compound, space group, functional, shortest Ga nearest-neighbor distance [Å]
GaNbO4, P2/c, r²SCAN, 1.940